First-principles data

| formula | case | method | result |
|---|---|---|---|
| [Ga(CH3N5)2(OH)2(H2O)2]⁺ dissolved in water | octahedral, singlet, ligand bound by 2 ring N, protonated at ring N ×2; ligand, in any protonation state: 5-aminotetrazolate | B3LYP-D4/C-PCM with no outer waters | Ga–N_ring bond distance 2.084 angstrom; bond distance between gallium and the hydroxyl oxygen 1.893 angstrom; Ga–OH₂ distance 2.156 angstrom |
| [Ga(C3H4N2)(H2O)5]3+ cation in aqueous media | octahedral, singlet, ligand bound by 1 ring N, protonated at ring N; ligand, in any protonation state: imidazole | B3LYP-D4/C-PCM with no outer waters | Ga–N_ring bond distance 1.976 angstrom; min. Ga–water bond length 2.014 angstrom; longest Ga–O(aqua) distance 2.033 angstrom |
| aqueous [Ga(C7H6N2)(H2O)5]³⁺ | octahedral, singlet, ligand bound by 1 ring N, protonated at ring N; ligand, in any protonation state: benzimidazole | B3LYP-D4/C-PCM with no outer waters | Ga–N_ring bond distance 1.979 angstrom; min. Ga–water bond length 2.016 angstrom; longest Ga–O(aqua) distance 2.033 angstrom |
| aqueous [Ga(C2H4N4)(OH)(H2O)4]²⁺ | octahedral, singlet, ligand bound by 1 ring N, protonated at ring N; ligand, in any protonation state: 3-amino-1,2,4-triazole | B3LYP-D4/C-PCM with no outer waters | Ga–N_ring bond distance 2.006 angstrom; bond distance between gallium and the hydroxyl oxygen 1.861 angstrom; min. Ga–water bond length 2.051 angstrom; longest Ga–O(aqua) distance 2.082 angstrom |